Simulation summary

amorphous silicon oxycarbide with 9% C and no H (modelled as Si42C10O64), reaction Si-C + HF → Si-F + H-C of one molecule with one Si-C bond, lowest found in a search over such bonds
functional: rev-vdW-DF2 on r²SCAN+rVV10 geometries
remark: barely checked against measurements; the glass is a bond-switching model; probably about 0.2 eV too low, to judge by coupled cluster on molecules
transition-state energy (relative to the free gas and the empty glass): 0.82 eV

loss of one Cl atom from adsorbed SiCl4 to the surface, forming SiCl3* and Cl*, on Si-terminated MoSi2(112) in the tetragonal phase
functional: RPBE//rev-vdW-DF2
energy of the transition state relative to the gas-phase reactant: 1.36 eV

single gas-phase pair of neutral Ti and Zn atoms, lowest electronic state found, relative to the separate atoms
functional: scalar-relativistic Hartree-Fock
remark: not checked against measurements
interaction energy (0.2 Å apart): 11988.1 eV
interaction energy (0.25 Å apart): 7278.6 eV
interaction energy (0.3 Å apart): 4695.1 eV
interaction energy (0.35 Å apart): 3202.5 eV
interaction energy (0.4 Å apart): 2285.7 eV
interaction energy (0.45 Å apart): 1635.7 eV

bare monoclinic ZrO2(-111), Si atom (bonded to 3 C and Cl) of intact adsorbed SiMe3Cl, coverage 0.75 per nm²
functional: HSE06 ΔSCF on r²SCAN+rVV10 geometries
remark: not checked against measurements; at best metastable, as a reacted form is lower
core-level Si 2p3/2 binding-energy shift (relative to Si bonded to 3 C and Cl in gaseous SiMe3Cl): -0.10 eV

dissociative attachment of an electron to an isolated Ir(PF3) molecule yielding PF3⁻ and atomic Ir
functional: ωB97M-V//ωB97X-D3(BJ)
remark: not checked against measurements; includes a large, rough spin-orbit shift
thermochemical threshold energy at 0 K: 2.77 eV

clean W(110), reaction [C2H5O]* + HfCp(NMe2)3 → NMe2* + [C2H5O]Hf(C5H5)(NMe2)2 (HfCp(NMe2)3 = (cyclopentadienyl)tris(dimethylamido)hafnium) at a full inhibitor layer of ethanol (bound by EtOH → C2H5O* + ½ H2; 6.7 per nm²), less one molecule per cell,, 1.48 nm² cell
functional: optB88-vdW//r²SCAN+rVV10
remark: not checked against measurements; a structure isn't fully relaxed; from a constrained structure, not a true saddle; its electronic state is in doubt; the reference layer relaxed to a lower form
activation barrier (from the adsorbed state): 4.38 eV

amorphous SiO2 with 4.1×10¹⁴ OH/cm², MoO2Cl2 adsorbed on a full inhibitor layer of trimethoxy(phenyl)silane (bound by SiPh(OMe)3 + H* → SiC8H11O2* + CH4O; 2.1 per nm²), less one molecule per cell,, 1.45 nm² cell, gas at 10 Pa
functional: transition-state theory on optB88-vdW//r²SCAN+rVV10
remark: not checked against measurements; one patch of a glass that a learned potential made; the reference layer relaxed to a lower form; the slab has a lower form; with estimated vibrations
log10 of the equilibrium fractional coverage by the intact molecule, ignoring reactions (400 °C): -5.7

HfO2 (polar orthorhombic, Pca2_1) co-doped with La on 6.25% and Sc on 6.25% of cation sites, with charge-compensating vacancies on 3.12% of the O sublattice, stress-free, one quasi-random Hf28La2Sc2O62 cell, uniform polarization reversal with the polar and spacer layers swapping roles
functional: r²SCAN
remark: not checked against measurements
switching barrier: 62.7 meV per formula unit
energy of the reversed state relative to the start, with the dopants left in place: 20.8 meV per formula unit
spontaneous polarization (half the charge switched along c): 42.6 μC/cm²

gaseous AsMe2(vinyl)
functional: PBE0-D3(BJ)
shortest As-C distance (centre to ligand): 1.940 Å
longest As-C distance (centre to ligand): 1.965 Å
intrinsic atomic orbital charge on the central As: 0.56 e
Bader charge on the central As: 0.93 e

Ru adatom on a free-standing 1H-MoS2 monolayer with a V_S2 column vacancy (top and bottom S of the same column missing)
functional: rev-vdW-DF2 on r²SCAN+rVV10 geometries
remark: not checked against measurements
barrier to pass through the sheet from where it lands: 2.44 eV

beta-silicon carbide, O_C-P_Si, in its lowest form at each charge
functional: r²SCAN
remark: the pair may not be bound; not checked against measurements
lowest principal value of the elastic dipole (positive if it expands the crystal) (charge +3, Fermi level at the valence band top): -6.1 eV
middle principal value of the elastic dipole (positive if it expands the crystal) (charge +3, Fermi level at the valence band top): -6.1 eV
highest principal value of the elastic dipole (positive if it expands the crystal) (charge +3, Fermi level at the valence band top): 7.7 eV

amorphous InGaZnO4 (a-InGaZnO4), O atom (neighbours Zn at 1.88 Å (which has 4 O), Zn at 2.02 Å (4 O), Zn at 2.02 Å (4 O), In at 2.30 Å (4 O); 2.54 Å from the defect) at an O vacancy holding two H (charge 0; as two H on metals; the missing O was bonded to 2 In, 1 Ga and 1 Zn; nearest metals In at 2.1 Å, Zn at 2.2 Å, Ga at 2.3 Å, In at 2.6 Å and Zn at 3.0 Å)
functional: r²SCAN
remark: not checked against measurements; a learned potential made the glass; with the core hole its sign may differ
initial-state O 1s binding-energy shift (relative to its element's mean in the defect-free film): -0.52 eV
initial-state O 1s binding-energy shift (relative to the same atom without the defect): -0.62 eV

gaseous Mo(PhEt)(CO)3, name: tricarbonyl(ethylbenzene)molybdenum
functional: ωB97M-V without VV10//ωB97X-D3(BJ)
dipole moment: 5.85 D

molybdenum phosphide (MoP) (space group P-6m2), unsupported nanowire of diameter 0.96 nm with its axis along [0001], made, 16 atoms per repeat, as Mo8P8
functional: RPBE on rescaled r²SCAN geometries
remark: this method missed its lab check on elements' work functions
work function: 4.33 eV

one HF molecule on free-standing monolayer h-BN with a triangular nine-atom hole (six B and three N) whose 9 rim atoms each carry one H, in its well within the opening
functional: HSE06-D3(BJ) on r²SCAN+rVV10 geometries
calculated gap between the filled and empty levels at Γ (in a periodic sheet of 96 atoms): 5.47 eV

gas-phase dissociative ionization e⁻ + AlMe2(PH3) → AlMe2 + PH3⁺ + 2 e⁻
functional: CCSD(T)//ωB97X-D3(BJ)
remark: not checked against measurements
thermochemical threshold energy at 0 K: 10.21 eV

otherwise clean Si(001)-2×1 with one Ge atom substituted at the nearest equivalent top-layer site that is not bonded to the site, reaction SiH2Cl* → SiH2* + Cl* (decomposition of an adsorbed fragment; the group's Cl moves to a surface Si atom that is three or more bonds from its site, and its Si atom bonds to a surface Si atom that is two bonds from its site) at the two atoms of one dimer (Si-SiH2Cl and Si-Cl), 2.36 nm² cell
functional: rev-vdW-DF2//r²SCAN+rVV10
remark: not checked against measurements
reaction energy (to the product, at the best site found): -0.82 eV

palladium monosilicide (PdSi) (space group Pnma), point defect Si_i
functional: PBEsol + transition-state theory with r²SCAN vibrations
remark: the same calculation in r2SCAN missed its lab check on diffusion in compounds; its lowest form is Si on Pd's site plus Pd interstitial; a lower path may exist
log10 of the defect's own diffusion coefficient in cm²/s at 300 °C (along a): -9.1

ZrO2 (polar orthorhombic, Pca2_1) co-doped with Y on 3.12% and Ga on 3.12% of cation sites, with charge-compensating vacancies on 1.56% of the O sublattice, stress-free, one quasi-random Zr30YGaO63 cell, uniform polarization reversal with oxygen crossing the cation planes, through Pbcm
functional: r²SCAN+rVV10
remark: not checked against measurements
switching barrier: 118.8 meV per formula unit
energy of the reversed state relative to the start, with the dopants left in place: 3.1 meV per formula unit
spontaneous polarization (half the charge switched along c): 68.0 μC/cm²

AlN(0001) with every outermost Al singly capped (NH2:NH3 = 3:1), after adsorptive uptake of 8.0 HF nm⁻², removal of one surface atom as AlF3(g), 1.00 nm² cell
functional: RPBE//r²SCAN+rVV10
remark: not checked against measurements; an upper bound; the polar slab has an unscreened field
removal energy (at the easiest site found, with any ligands taken from the surface): 5.69 eV

TiN(100) (clean surface), reaction Mo(NtBu)2(NMe2)2 → Mo(NtBu)2(NMe2)* + NMe2* (Mo(NtBu)2(NMe2)2 = bis(tert-butylimido)bis(dimethylamido)molybdenum) at a full inhibitor layer of acetic acid (bound by AcOH → C2H3O2* + ½ H2; 5.6 per nm²), 1.78 nm² cell
functional: rev-vdW-DF2//r²SCAN+rVV10
remark: not checked against measurements; a higher saddle may lie on the way; a surface atom is drawn up, over an unknown barrier; from a constrained structure, not a true saddle; its electronic state is in doubt; the inhibitors move aside, over an unknown barrier
activation barrier (from the adsorbed state): 3.79 eV

Ni2Zn3Ge (space group Fd-3m), r2SCAN structure
functional: LAK
mean Fermi velocity: 6.08 ×10⁵ m/s

HfO2 in the tetragonal P42/nmc phase with 6.25% lanthanum and 6.25% niobium substitution on the cation sublattice, stress-free, one quasi-random Hf28La2Nb2O64 cell
functional: r²SCAN+rVV10
remark: the tetragonal cell is distorted, and is tetragonal only on average
density: 9.962 g/cm³
effective polar phonon frequency: 222 cm-1

the gas-phase reaction Bi(SiH3)Cl2 → BiCl2 + SiH3
functional: ωB97M-V//PBE0-D3(BJ)
remark: not checked against measurements
bond dissociation enthalpy at 298 K: 198.8 kJ/mol
Gibbs energy of reaction at 298 K and 1 bar: 153 kJ/mol
Gibbs energy of reaction at 500 K and 1 bar: 121 kJ/mol
Gibbs energy of reaction at 700 K and 1 bar: 89 kJ/mol

Cl on O's site in amorphous In-Ga-Zn oxide (In:Ga:Zn = 3:1:1), Fermi level at the conduction band minimum, against ½Cl2 and ½O2
functional: HISS
remark: a learned potential made the glass; not checked against measurements; some sites trap no further electrons
standard deviation over sites of the formation energy (charge +1): 0.71 eV

unmodified anatase TiO2(101), etch step CH3Cl(g) → CH3 (on 1 O) + Cl (on 1 Ti) (CH3Cl breaking its C-Cl bond), 1.16 nm² cell
functional: transition-state theory on HSE06-D3(BJ)//r²SCAN+rVV10
remark: not checked against measurements
log10 of the rate of crossing the barrier in s⁻¹ (from the gas at 1 Torr, per free site, 25 °C): -17.3
log10 of the rate of crossing the barrier in s⁻¹ (from the gas at 1 Torr, per free site, 250 °C): -9.1
log10 of the rate of crossing the barrier in s⁻¹ (from the gas at 1 Torr, per free site, 600 °C): -4.6
log10 of the rate constant of crossing the barrier in s⁻¹ (from the adsorbed state, 25 °C): -17.0
log10 of the rate constant of crossing the barrier in s⁻¹ (from the adsorbed state, 250 °C): -4.6
log10 of the rate constant of crossing the barrier in s⁻¹ (from the adsorbed state, 600 °C): 2.0

amorphous indium gallium zinc oxide with an atomic ratio of In:Ga:Zn = 2:2:1, O atom (bonded to 1 In and 2 Ga at 1.88 to 2.16 Å), defect-free, quenched sample 8
functional: HSE06 on r²SCAN geometries
remark: such values missed their lab check; a learned potential made the glass
quadrupole coupling C_Q of ¹⁷O: 5.13 MHz

O at an interstitial site in amorphous In-Ga-Zn oxide (In:Ga:Zn = 2:1:3 at. ratio), at a site where it rests at charge 0 as a peroxide ion, with O bonded to Zn at 1.95 Å, Zn at 2.13 Å, In at 2.24 Å, and O bonded to Zn at 2.02 Å, Ga at 2.16 Å, Zn at 2.47 Å, Fermi level at the conduction band minimum, against ½O2
functional: DD-PBE0
remark: a learned potential made the glass; not checked against measurements, and a related check on crystals missed; a single hole may be bound too weakly; one site in one model; a lower form of another sort isn't counted
formation energy (charge -1): 0.57 eV

unmodified HfO2(-111) in the monoclinic phase, ordered monolayer of the thiol C11H22S (R-SH → RS* + H*, R = undec-10-enyl, H* on a surface anion), 2.29 molecules per nm², 1 per cell
functional: rev-vdW-DF2
remark: this kind of calculation missed its lab check; such changes were mostly too negative
change in work function on coating (the step in the vacuum level, with no band bending): -0.75 eV

gaseous Ru(CO)3(PMe3), name: tricarbonyl(trimethylphosphine)ruthenium
functional: ωB97X-D3(BJ)
shortest Ru-C distance (center to ligand): 1.887 Å
longest Ru-C distance (center to ligand): 1.924 Å
Ru-P distance: 2.334 Å
smallest C-Ru-C angle: 93 degrees
largest C-Ru-C angle: 133 degrees
smallest C-Ru-P angle: 88 degrees

amorphous ternary oxide containing indium and zinc in a mole ratio of 1 to 2, O atom (neighbours In at 2.04 Å (which has 4 O), Zn at 2.05 Å (5 O), Zn at 2.06 Å (4 O), In at 2.20 Å (4 O); 2.32 Å from the defect) at an O vacancy holding one H (charge +1; as H on metal; the missing O was bonded to 4 In; nearest metals In at 1.9 Å, In at 2.2 Å, In at 2.5 Å, Zn at 2.9 Å and In at 2.9 Å)
functional: HSE06 ΔSCF on r²SCAN geometries
remark: not checked against measurements; a learned potential made the glass; without the cell's charged background, about 0.2 eV higher per unit of positive charge
core-level O 1s binding-energy shift (relative to its element's mean in the defect-free film): 0.47 eV

the gas-phase ion-pair formation e⁻ + InBr → In⁺ + Br⁻ + e⁻
functional: B2GP-PLYP-D3(BJ)//ωB97X-D3(BJ)
remark: not checked against measurements
thermochemical threshold energy at 0 K: 6.41 eV